Calculated properties

Compound & Symmetry & System & Theory & Remark & Result \\
\hline
otherwise H-terminated Si₀.₂₅Ge₀.₇₅(001)-(2×1), coherently strained to Si (−3.0% strain) & - & reaction Ge2H6(g) → GeH3* + GeH3* (dissociative adsorption) at the two atoms of one dimer (bare Si and bare Si), 2.36 nm² cell & transition-state theory on HSE06-D3(BJ)//r2SCAN+rVV10 with a ωB97M-V cluster correction & r2SCAN+rVV10 missed its lab check on barriers; a lower path may exist; one random arrangement of the alloy & log10 of the number of barrier crossings per second per free site from the gas at 1 Torr, 300 °C 1.0; log10 of the number of barrier crossings per second per free site from the gas at 1 Torr, 400 °C 1.1; log10 of the number of barrier crossings per second per free site from the gas at 1 Torr, 500 °C 1.1; log10 of the rate constant in s⁻¹ from the adsorbed state at 300 °C 6.7; log10 of the rate constant in s⁻¹ from the adsorbed state at 400 °C 7.5; log10 of the rate constant in s⁻¹ from the adsorbed state at 500 °C 8.1 \\
cubic Y₂O₃ & Ia-3, No. 206 & point defect Zn_{Y}, on the Y site with 6 O neighbours at a mean 2.28 Å, net spin 2 μB at charge +1 and 1 μB at charge 0 & HISS & the same atoms are lower as another defect & ΔQ (+1/0) 2.89 amu^½ Å; peak atomic displacement for the +1/0 charge-state pair 0.18 Å \\
a-HfO₂ (6.7 OH/nm²) & - & N atom (in C12H33HfN4; bonded to 2 C and Hf; one of 3 alike) of reacted Hf(NEtMe)4 (turned into C12H33HfN4 (with H from the slab, on O)), coverage 0.42 per nm² & r2SCAN ΔSCF on r2SCAN+rVV10 geometries & its lab check passed, but had no case like this; one small patch, and a learned potential made the glass; other products may be lower & binding energy Eb of the nitrogen 1s level with respect to the vacuum level of the surface without adsorbates (calibrated to one measured line) 401.56 eV \\
an O vacancy near the interface of Hf0.5Zr0.5O2/SiO2 on Si(001) & - & 0.6 Å into the amorphous SiO2 from interface 2, the first interface of SiO2 with Hf0.5Zr0.5O2, at a site bonded to 2 Si, Fermi level at the VBM of Si, against O2 molecules & HISS & one site in one model; not converged with the cell's size; not checked against measurements & E^f (q = +2) 6.17 eV \\
(Ga, Cl) co-doped anatase TiO₂ (1 Ga_Ti + 1 Cl_O in 16 f.u.) & - & lowest arrangement found, stress-free, space group P1, the ideal anatase cell's axes a ≤ b & LDA & the same calculation in r2SCAN+rVV10 missed its lab check; the cell is polar, so this may be a frozen ferroelectric's response & ratio of the soft-mode dielectric strength to the ionic permittivity along a 0.35; fraction of the c-axis ionic permittivity due to the soft mode 0.12 \\
aqueous conversion of [Zr(C6H5O7)(H2O)5]⁺ (square antiprismatic, singlet, ligand bound by 1 alcohol O and 2 carboxyl O, protonated at carboxyl O) to [Zr(C6H6O7)(OH)(H2O)4]⁺ (pentagonal bipyramidal, singlet, ligand bound by 1 alcohol O and 1 carboxyl O, protonated at carboxyl O ×2) & - & balanced by liquid water; ligand, in any protonation state: citrate & PBE0-D3(BJ)/SMD//B3LYP-D4 with no outer waters & not checked against measurements & standard Gibbs energy change (ΔG°, 25 °C) 5.8 kJ mol⁻¹ \\
InN in the P63mc structure containing 4.5×10²⁰ silicon impurities per cubic centimeter on 1.39% of the indium lattice positions & - & periodic array of neutral dopants, at the undoped r2SCAN lattice, no spin-orbit coupling & r2SCAN & not checked against measurements & Fermi energy above the conduction band edge for jellium doping of the pure host to the same electron density 1.255 eV \\
alpha-Al₂O₃ & R-3c, No. 167 & point defect Os_{Al}, in its lowest form at each charge & DD-r2SCAN & the supercell may bias an open shell's anisotropy; not checked against measurements & rate of change of formation energy with (001) in-plane biaxial tensile strain at charge 0 -209 meV/%; strain derivative of the defect formation energy under uniaxial tension along [100], charge state 0 -74 meV/% \\
the aqueous oxidation of the Si-H bond of Si(CH3)3-H (a cluster model of hydrogen-rich SiC or SiCO) by HO2⁻ & - & 3 further explicit waters, etchant at 1 mol/L, an alternative to the lowest path found, one-step oxidation & LC-ωPBE-D3(BJ)/SMD//B3LYP-D4 & this method missed its lab check & Gibbs energy of activation at 25 °C taken as the largest increase from the reactants or any preceding minimum 137.5 kJ mol⁻¹ \\
otherwise bare anatase TiO₂(001) slab carrying 5.5 adsorbed HBr per nm² & - & 1.28 nm² cell & r2SCAN+rVV10 & a rebuilt layer, which a real surface needn't reach; the starting surface has a lower form & mean QTAIM (Bader) atomic charge in the starting surface, surface O subsequently bonded to 1 added H -1.13 e; mean net atomic charge (Bader) after modification, surface O with 1 added H neighbours -1.25 e; mean O–Ti back-bond length before modification, for back bonds that stay intact, surface O bonded to 1 of the added H 1.958 Å; mean bond distance from surface O carrying 1 added H to its back-bonded Ti neighbours, intact bonds, after modification 2.053 Å \\
amorphous oxide with a metal composition of In:Ga:Zn = 2:1:1 & - & O atom (bonded to 2 In and 2 Ga; to 2 In and 1 Ga without the defect; 2.93 Å from the defect) at an O vacancy with one H 2.9 Å away (charge -1; as H on metal; the missing O was bonded to 2 In, 1 Ga and 1 Zn; the metals nearest to the vacant site are Ga at 1.6 Å, In at 1.9 Å, Zn at 2.3 Å, In at 2.3 Å and Zn at 3.0 Å) & r2SCAN & such values missed their lab check; a learned potential made the glass; it may ionize in a larger cell; metals trap two of the electrons, and in HSE06 such forms are almost never as stable as charge +1 & electric quadrupole coupling constant C_Q of the O-17 nucleus -2.24 MHz; EFG tensor asymmetry 0.49 \\
dissociation of adsorbed WO₂Cl₂ into WOCl₂* and O* on Si-terminated WSi₂(112) (tetragonal phase) bearing 4.8 CH₃ per nm² & - & 1.24 nm² cell & r2SCAN+rVV10//rev-vdW-DF2 & the same calculation in rev-vdW-DF2 missed its lab check on clean surfaces' barriers; the saddle has no imaginary mode on a rigid slab; the surface itself rearranges; the layer rearranges into a higher form than its reference, and a lower one may exist & apparent activation energy relative to the gas-phase reactant -1.18 eV; change in apparent activation energy relative to the clean surface, both measured from the gas phase 0.98 eV \\
β-Ga₂O₃ & C2/m, No. 12 & point defect Pd_{Ga}, on the Ga site with 6 O neighbours at a mean 2.00 Å, net spin 1 μB at charge 0 and 2 μB at charge -1 & r2SCAN & such values missed their lab check & Franck–Condon shift dFC in charge state 0, from the geometry of charge state -1 1.07 eV; Huang–Rhys factor on the q = 0 potential energy surface, starting from the q = -1 structure 20; effective harmonic phonon energy of the q = 0 potential energy curve in the 0/-1 configuration coordinate diagram 46 meV; Franck–Condon shift dFC in charge state -1, from the geometry of charge state 0 1.14 eV; Huang–Rhys factor on the q = -1 potential energy surface, starting from the q = 0 structure 24; effective harmonic phonon energy of the q = -1 potential energy curve in the 0/-1 configuration coordinate diagram 42 meV \\
Sc in place of one Ta atom 0.9 Å below the N-terminated ε-TaN(10-11) surface & - & - & r2SCAN+rVV10 on rescaled rev-vdW-DF2 geometries & the same calculation in rev-vdW-DF2 missed its lab check on pure metals & substitutional energy of Sc at the Ta site (μ_Sc and μ_Ta from the pure solids) -1.08 eV; solute segregation energy (zero at the corresponding site 3.3 Å deep, negative where this site is more stable) -0.68 eV \\
amorphous In-Ga-O with In:Ga = 2:1 & - & O atom (bonded to 4 In; 3.07 Å from the defect) at an O vacancy holding one H (charge -1; as H on metal; the missing O was bonded to 2 In and 1 Ga; nearest metals In at 1.6 Å, Ga at 1.8 Å, In at 2.2 Å, In at 3.5 Å and In at 3.5 Å) & HSE06 on r2SCAN geometries & such values missed their lab check; a learned potential made the glass; it may ionize in a larger cell; metals trap two of the electrons, and in HSE06 such forms are almost never as stable as charge +1 & electric quadrupole coupling constant C_Q of the O-17 nucleus 2.92 MHz \\
HF/H₃O⁺ cleavage of the Si-O bond in Si(CF₃)(OH)₂-OSiH₃, a cluster model of a low-k film or silane monolayer, in aqueous solution & - & 3 further explicit waters, etchant at 1 mol/L, its parts already together, associative path & ωB97M-V/C-PCM//B3LYP-D4 & this method missed its lab check & Gibbs free energy of the reactant complex relative to the separated reactants at 25 °C 29.3 kJ mol⁻¹; ΔG‡(TS1) vs. separated reactants (Si–F formation + H transfer, 25 °C) 48.2 kJ mol⁻¹; Gibbs free energy of the first intermediate (adduct) relative to the separated reactants at 25 °C 37.4 kJ mol⁻¹; G_rel of intermediate 2 (adduct, 25 °C, reference: reactants at infinite separation) 32.7 kJ mol⁻¹; free energy at 25 °C of the third activated complex (cleavage of the Si-O bond) with the separated reactants taken as zero 36.6 kJ mol⁻¹; Gibbs energy ΔG of the post-reactive complex relative to the reactants at infinite separation (25 °C) 22.0 kJ mol⁻¹ \\